As substituting for Si at the Σ5 (001) twist grain boundary in diamond-cubic Si, charge 0, one solute atom per 1.48 nm² by HSE06 (remark: not checked against measurements; a carrier is delocalized, so it depends on the cell's size) -> segregation energy from a substitutional site in bulk Si (negative if bound) (most stable site) -0.31 eV